DFT results

AgAuMgPt [No. 10] was studied in WC (remark: doubtful: it includes the strain energy of another functional's geometry), where its energy of mixing ΔE_mix (reference states: PtAuAg2 and PtAuMg2, both in space group R-3m) equals -73.55 meV atom⁻¹.